According to r2SCAN, a defect pair of C at the O position and C at the O position in ferroelectric orthorhombic hafnium oxide (charge -2, at a 3-fold site of O and a 4-fold site of O, C1 symmetry, atom: the other of the defect's two C, with 1 C, 4 Hf and 1 O as neighbours) has a highest single-atom vibrational wavenumber with all other atoms frozen of 785 1/cm, a ν̃_E (intermediate-stiffness axis, all other atoms fixed) of 776 1/cm and a lowest vibrational wavenumber from the single-atom partial Hessian (all other atoms frozen) of 570 1/cm.
At the r2SCAN+rVV10 level, the reaction O-AlMe2* + O3 → O-AlMe(OOOMe)* (oxidant's insertion; following O-H* + AlMe3 → O-AlMe2* + CH4; the grafted Al is bonded to one O and one OH of the surface) on α-cristobalite SiO2(101) with 4.9 single Si-OH groups per nm² (surface cell area 1.63 nm²) shows a ZPE(TS) − ZPE(separated reactants) of -0.03 eV and a ZPE correction to the reaction energy, separated reactants → product of 0.16 eV.